DFT results

We ran DFT (PBEsol) on Ca2ZnWO6 in I4/m, tetragonal (remark: doubtful) and found that its electron effective mass is 2.28 m_0.

We ran BEEF-vdW on Sb4TeSe3Cl4 in P3m1, trigonal and found that its electron effective mass is 0.29 m_0.

We ran r2SCAN meta-GGA on Ba3ZrTi2O9 in Pmm2, orthorhombic ((010) in-plane biaxial strain of +3%) and found that its electron effective mass is 0.89 m_0.

We ran GLLB-SC on Mg2SnSiAs4 in I-4 (-2% biaxial strain in the (100) plane) (remark: doubtful) and found that its electron effective mass is 0.48 m_0.

When KMgSbBr2Cl4 in C2 is calculated with r2SCAN+rVV10 (remark: doubtful), the electron effective mass is 1.06 m_0.

When Lu2ScNbO7 in Cmcm, orthorhombic is calculated with r2SCAN meta-GGA (remark: doubtful), the electron effective mass is 1.93 m_0.

We ran r2SCAN+rVV10 on Sb4SSe3Te2 in R3m, rhombohedral ((0001) in-plane biaxial strain of -2%) (remark: doubtful) and found that its electron effective mass is 0.17 m_0.

When InSc3N4 in Imm2 is calculated with r2SCAN meta-GGA, the electron effective mass is 0.65 m_0.

When Zn4S2SeTe in P3m1, trigonal (uniaxial strain ε = +1% along [0001]) is calculated with r2SCAN meta-GGA, the electron effective mass is 0.16 m_0.

When Sr3V2O8 in R-3m, rhombohedral ((0001) in-plane biaxial strain of +3%) is calculated with r2SCAN-L, the electron effective mass is 2.21 m_0.

We ran r2SCAN meta-GGA on Cu2SiSe3 in Cc, monoclinic and found that its electron effective mass is 0.12 m_0.

When RbCdCl2Br in P4/mmm (+1% uniaxial strain along [001]) is calculated with EV93, the electron effective mass is 0.26 m_0.

We ran r2SCAN meta-GGA on RbNa2Bi in Pmmn (remark: doubtful: the gap is so narrow that the bands may be inverted) and found that its electron effective mass is 0.07 m_0.

When CuFeCl3Br in P1 is calculated with HSE06 hybrid DFT (remark: doubtful), the electron effective mass is 7.31 m_0.

When PbTiO3 in Amm2, orthorhombic is calculated with DFT (PBEsol), the electron effective mass is 0.82 m_0.

When Na5AgAs2S8 in Pm, monoclinic (uniaxial strain ∥ [010]: +1.5%, transverse dimensions constant) is calculated with r2SCAN meta-GGA (remark: doubtful), the electron effective mass is 0.45 m_0.

When CsNaTlPO4 in I-4, tetragonal is calculated with DFT (PBEsol), the electron effective mass is 1.93 m_0.

When AuNa2AsS4 in Pmn21, orthorhombic is calculated with mBJ, the electron effective mass is 0.69 m_0.

When Pb2SeBr2 in R-3m (-3.6% uniaxial strain along [1-100], other dimensions held) is calculated with rev-vdW-DF2, the electron effective mass is 0.25 m_0.

We ran rVV10 on Pb3CdSSe3 in Imm2, orthorhombic (uniaxial strain ∥ [100]: +2%, transverse dimensions constant) (remark: doubtful) and found that its electron effective mass is 0.23 m_0.

When MgCd2Zn2O5 in P1, triclinic ((001) in-plane biaxial strain of -1%) is calculated with r2SCAN meta-GGA, the electron effective mass is 0.18 m_0.

When fcc Xe is calculated with r2SCAN+D3(BJ), the electron effective mass is 0.40 m_0.

We ran r2SCAN+D3(BJ) on C10H6Se2 in P-1, triclinic (at a pressure of 0.5 GPa) and found that its electron effective mass is 1.30 m_0.

We ran mTASK on Mg3WN4 in C2/m, monoclinic ((001) in-plane biaxial strain of +0.5%) and found that its electron effective mass is 1.33 m_0.

We ran r2SCAN meta-GGA on MgGa2SnN4 in Pmm2, orthorhombic and found that its electron effective mass is 0.15 m_0.

When Rb2TeBr2Cl2I2 in C2/m (-4.5% uniaxial strain along [010], other dimensions held) is calculated with DFT (PBEsol) (remark: doubtful), the electron effective mass is 0.37 m_0.

We ran sX-LDA on Be2Si2P3As in C2, monoclinic and found that its electron effective mass is 0.32 m_0.

We ran r2SCAN meta-GGA on Sr4Sb2Se in I4/mmm (remark: doubtful) and found that its electron effective mass is 0.16 m_0.

When C8H4Cl2N2 in C2/c (at 2 GPa) is calculated with HSE06+D3(BJ), the electron effective mass is 2.67 m_0.

We ran r2SCAN+D3(BJ) on Cs2GeCl3Br in I4mm, tetragonal and found that its electron effective mass is 0.26 m_0.

When Ba2Sc2O5 in P4/mmm, tetragonal is calculated with DFT-LDA, the electron effective mass is 0.67 m_0.

When Sr2Sc2O5 in P4/mmm is calculated with r2SCAN meta-GGA, the electron effective mass is 0.75 m_0.